Compound	Symmetry	System	Method	Remark	top zone-centre optical mode [cm-1]
L12 Mn3Ge	-	+1% (001) biaxial strain	PBEsol	without LO-TO splitting	306
Ge5Si2C	Cmm2, #35	at a pressure of 12 GPa	PET-OMat-S (machine-learned potential)	without LO-TO splitting	669
MoRu5	P-62m, #189	-	HSE06	without LO-TO splitting	244
Ga3AlAs3N	Pmm2	on the lattice of Ga3AlP3N	r2SCAN	without LO-TO splitting	563
CdYAsSe	R3m, #160	-	vdW-DF-cx	without LO-TO splitting	220
AgGa3	P4/mmm, #123	-	PBEsol	without LO-TO splitting	154
Zr2PtS3Se3	P3m1, #156	-	r²SCAN+D3(BJ)	without LO-TO splitting	335
Ba2BiSbO6	R-3	-	PBEsol	without LO-TO splitting	665
Na2CaHfTe4	P2/m, #10	-0.8% (001) biaxial strain	PET-OMAD-S (machine-learned potential)	without LO-TO splitting	208
In2Ga2As3Sb	P3m1, #156	at a pressure of 0.5 GPa	GFN1-xTB (tight binding)	without LO-TO splitting	251
SrCuAs	P6_3/mmc, #194	-	PBEsol	without LO-TO splitting	208
Heusler TiCo2Al	Fm-3m, #225	-	SOGGA	without LO-TO splitting	360